First-principles data

beryl (Be₃Al₂Si₆O₁₈), at 300 K; r2SCAN meta-GGA; median phonon mean free path for heat conduction 140 nm; κ-weighted median phonon speed 5.0 km s⁻¹; median τph (heat carriers) 22 ps
BiGa3(BO3)4 [R32], at 300 K; r2SCAN meta-GGA; median phonon mean free path for heat conduction 18 nm; κ-weighted median phonon speed 2.5 km s⁻¹; median τph (heat carriers) 8.8 ps
Ba₃MgTaNbO₉ [P3m1, no. 156], at 600 K; r2SCAN meta-GGA; median phonon mean free path for heat conduction 13 nm; κ-weighted median phonon speed 2.9 km s⁻¹; median τph (heat carriers) 4.3 ps
CrVO4-type vanadium(III) phosphate [Cmcm, no. 63], at 600 K; r2SCAN+U; median phonon mean free path for heat conduction 18 nm; κ-weighted median phonon speed 4.0 km s⁻¹; median τph (heat carriers) 4.3 ps
Mn₂HfSe₆ [C2/m, no. 12], at 600 K; r2SCAN+rVV10; median phonon mean free path for heat conduction 29 nm; κ-weighted median phonon speed 1.9 km s⁻¹; median τph (heat carriers) 13 ps
Gd₂HfO₅ [Cmcm, no. 63], at 600 K; r2SCAN meta-GGA; median phonon mean free path for heat conduction 23 nm; κ-weighted median phonon speed 2.6 km s⁻¹; median τph (heat carriers) 7.1 ps
orthorhombic barium disilicide, at 300 K; r2SCAN meta-GGA; median phonon mean free path for heat conduction 34 nm; κ-weighted median phonon speed 2.2 km s⁻¹; median τph (heat carriers) 15 ps
Cu₂TiSe₃ [C2/m, no. 12], at 300 K; r2SCAN meta-GGA; median phonon mean free path for heat conduction 51 nm; κ-weighted median phonon speed 2.1 km s⁻¹; median τph (heat carriers) 21 ps